1. tungsten carbide (WC) (space group P6₃mc, hexagonal), +2% equibiaxial strain in (0001): AM05 density of states within about 0.2 eV of the Fermi level 0.485 states/eV per atom
2. VNbCP (space group R3m): PBE density of states within about 0.2 eV of the Fermi level 0.599 states/eV per atom, mean Fermi velocity 3.371 10⁵ m/s
3. CuTaCo2 (space group P4/mmm): PBE density of states within about 0.2 eV of the Fermi level 0.602 states/eV per atom, mean Fermi velocity 1.971 10⁵ m/s, spin polarisation near the Fermi level -19.97 %, largest spin moment on one atom 0.169 μB, Drude plasma energy (mean over directions) 2.882 eV, Drude plasma energy (in the basal plane) 3.071 eV
4. RuCuGa₆ (space group P6̄m2, hexagonal): LDA (remark: doubtful) density of states within about 0.2 eV of the Fermi level 0.407 states/eV per atom
5. VMoC₂ (space group P4/mmm, tetragonal): PBEsol density of states within about 0.2 eV of the Fermi level 0.566 states/eV per atom, mean Fermi velocity 5.303 10⁵ m/s
6. rock-salt ZrN (space group Fm-3m), -0.75% biaxial strain in the (001) plane: AM05 density of states within about 0.2 eV of the Fermi level 0.321 states/eV per atom, mean Fermi velocity 10.44 10⁵ m/s, energy relative to the unstrained cell 2.910 meV/atom, mean in-plane stress, positive in tension -5.134 GPa
7. Ge4Si3C3 (space group R3m), at 1.5 GPa: PBEsol density of states within about 0.2 eV of the Fermi level 0.266 states/eV per atom
8. HfTi3Si4 (space group Pmmm), at 7.5 GPa: SCAN density of states within about 0.2 eV of the Fermi level 0.452 states/eV per atom
9. TiTaSi₄ (space group Amm2, orthorhombic): PBE density of states within about 0.2 eV of the Fermi level 0.428 states/eV per atom
10. TiNbSiGe (space group Pmm2, orthorhombic), -1% equibiaxial strain in (001): PBE density of states within about 0.2 eV of the Fermi level 0.539 states/eV per atom, energy relative to the unstrained cell 3.298 meV/atom, mean in-plane stress, positive in tension -3.367 GPa
11. Ag3In2Sn (space group P4/mmm), +2.25% uniaxial strain along [100]: PBEsol density of states within about 0.2 eV of the Fermi level 0.372 states/eV per atom, uniaxial stress, positive in tension 0.850 GPa
12. Cu2MnPbS4 (space group I-42m): PBEsol density of states within about 0.2 eV of the Fermi level 0.339 states/eV per atom, spin polarisation near the Fermi level 73.34 %, largest spin moment on one atom 3.126 μB